Calculations on monoclinic silicon tetrabromide (P2$_1$/c, #14) with DFT (LDA) yield an effective mass of electrons of 0.66 m₀.
With DFT (PBEsol), we obtain for orthorhombic tantalum(V) nitride (Imm2, #44) (under biaxial strain of +1.5% in the (001) plane) an effective mass of electrons of 0.42 m₀.
Calculations on monoclinic Sc$_3$SbSe$_3$Te$_3$ (Pm, #6) with PBE+D3(BJ) yield an effective mass of electrons of 0.85 m₀.
With PBE+D3(BJ), we obtain for MgCdZnTe3 (P3m1) an effective mass of electrons of 0.10 m₀.
With r2SCAN+rVV10, we obtain for monoclinic Ga$_3$SeS$_2$ (C2/m, #12) (under biaxial strain of +0.8% in the (010) plane) an effective mass of electrons of 0.19 m₀.
Calculations on FeSi-type ruthenium monosilicide (P2$_1$3, #198) with DFT (PBEsol) (remark: doubtful: the gap is so narrow that the bands may be inverted) yield an effective mass of electrons of 0.94 m₀.
With DFT (PBEsol), we obtain for tetragonal Ti$_2$ZrSnO$_8$ (I$\bar{4}$, #82) (under uniaxial strain of +2.4% in the [001] direction) an effective mass of electrons of 1.18 m₀.
Calculations on cubic lutetium pyrosilicate (Fd$\bar{3}$m, #227) (under uniaxial strain of -1% in the [110] direction) with DFT (r2SCAN) (remark: doubtful) yield an effective mass of electrons of 1.79 m₀.
With DFT (PBEsol), we obtain for rhombohedral ordered Sc$_{0.5}$Ga$_{0.5}$N (R$\bar{3}$m, #166) (under uniaxial strain of -0.75% in the [0001] direction) an effective mass of electrons of 0.50 m₀.
Calculations on orthorhombic thallium gallium diselenide (I222, #23) (under uniaxial strain of +2% in the [010] direction) with DFT (PBE) yield an effective mass of electrons of 0.23 m₀.
With DFT (PBEsol), we obtain for Sr2ZrHfO6 (Pmm2) an effective mass of electrons of 0.57 m₀.
Calculations on monoclinic ordered Mg$_{0.5}$Zn$_{0.5}$O (Cm, #8) (under uniaxial strain of +0.75% in the [100] direction) with DFT (LDA) yield an effective mass of electrons of 0.25 m₀.
Calculations on orthorhombic ordered YSc$_{2.5}$Ga$_{0.5}$N$_4$ (C222, #21) with optB86b-vdW yield an effective mass of electrons of 0.23 m₀.
With DFT (PBEsol), we obtain for InGa3Al2P6 (Cm) an effective mass of electrons of 0.21 m₀.
Calculations on calcite-type strontium carbonate (under uniaxial strain of +1.5% in the [1$\bar{1}$00] direction) with DFT (r2SCAN) yield an effective mass of electrons of 0.68 m₀.
Calculations on monoclinic ordered Sc$_{0.5}$In$_{0.5}$N (P2/m, #10) with DFT (PBE) yield an effective mass of electrons of 0.45 m₀.